Within RPBE//rev-vdW-DF2, C adlayer on the W(110) surface (A = 1.14 nm²) (remark: lies above a mixture of thinner and denser layers in rev-vdW-DF2) is found to have a mean formation energy per adsorbate at 5.3 per nm², against CH4(g) and H2(g) of 1.17 eV.
layer of C adatoms on the (111) surface of NiSi with mixed Ni-Si termination (A = 1.16 nm²) was studied in rev-vdW-DF2 (remark: not checked against measurements; the surface itself rearranges; at best metastable in rev-vdW-DF2), where its mean formation energy per adsorbate at 13.0 per nm², against CH4(g) and H2(g) equals 2.37 eV.